First-principles data

Task: estimate the SCAN result for Cd$_{3}$CSe [Pmmm].
Answer: calculated band gap 0.00 eV